Within r2SCAN+rVV10, Se at the P position (next to 3 Mn and 6 Ni) in hexagonal MnNiP [No. 189] (16.7% Se doping) is found to have a DOS within ~0.4 eV of EF of 0.569 states/eV per atom, a spin polarisation near the Fermi level of -15.04 %, a net spin magnetization integrated over the cell of 18.74 μB and a highest spin magnetic moment among all atomic sites of 3.218 μB.
Within DFT-r2SCAN, a neutral O interstitial in HfZr5N6 [P2/m] (24-atom cell) is found to have a DOS within ~0.4 eV of EF of 0.276 states/eV per atom.
In at the Sn position (site 2 of 2) in orthorhombic AgCuNiSn [No. 25] (25% In doping) was studied in DFT-PBE, where its DOS within ~0.4 eV of EF equals 0.439 states/eV per atom.
Within DFT-PBEsol, Ga at the Au position in orthorhombic Ti2PdAu [No. 25] (25% Ga doping) is found to have a DOS within ~0.4 eV of EF of 1.076 states/eV per atom.
Within DFT-PBE, trigonal TaWMoN3 [No. 156] is found to have a DOS within ~0.4 eV of EF of 0.491 states/eV per atom.
Within vdW-DF-cx, Zn at the Fe position (site 1 of 2) in monoclinic Fe2CoPt2Ni3 [No. 12] (25% Zn doping) is found to have a DOS within ~0.4 eV of EF of 0.952 states/eV per atom, a spin polarisation near the Fermi level of -49.30 %, a net spin magnetization integrated over the cell of 16.72 μB and a highest spin magnetic moment among all atomic sites of 2.946 μB.
Within DFT-PBE, a neutral H interstitial in delta-MoN [P63mc] (32-atom cell) is found to have a DOS within ~0.4 eV of EF of 0.400 states/eV per atom.
Within DFT-PBEsol, neutral antisite Ti on the Hf sublattice in trigonal HfTiVN3 [No. 156] (periodic cell with 24 atoms) is found to have a DOS within ~0.4 eV of EF of 0.471 states/eV per atom.
Within DFT-PBE, Nb at the vanadium position in orthorhombic TiVO4 [No. 65] (sublattice concentration 1/4) is found to have a DOS within ~0.4 eV of EF of 0.342 states/eV per atom, a spin polarisation near the Fermi level of 91.47 %, a net spin magnetization integrated over the cell of 4 μB and a highest spin magnetic moment among all atomic sites of 1.210 μB.
tetragonal NbWMo2Ru2Al2 [No. 115] was studied in DFT-PBEsol, where its DOS within ~0.4 eV of EF equals 0.887 states/eV per atom.
Within rSCAN, hexagonal Y5Si3 [No. 193] is found to have a DOS within ~0.4 eV of EF of 0.571 states/eV per atom.
Within PW91, S substituting for N (site 2 of 2) in Ti4CN3 [P4/mmm] (1 in 12) is found to have a DOS within ~0.4 eV of EF of 0.374 states/eV per atom.
hexagonal Ti2Nb3N5 [No. 187] was studied in DFT (LDA), where its DOS within ~0.4 eV of EF equals 0.442 states/eV per atom.
Within DFT-PBE, a neutral Mo monovacancy (8-fold site) in orthorhombic NbWMo2 [No. 35] (periodic cell with 36 atoms) is found to have a DOS within ~0.4 eV of EF of 0.643 states/eV per atom.
Within DFT-r2SCAN, a neutral B monovacancy in tetragonal YNi2B2C [No. 139] (periodic cell with 30 atoms) is found to have a DOS within ~0.4 eV of EF of 0.295 states/eV per atom.
Within DFT-r2SCAN, a neutral Nb vacancy (site 6 of 8) in Nb4CP3 [P3m1] (48-atom cell) is found to have a DOS within ~0.4 eV of EF of 0.444 states/eV per atom.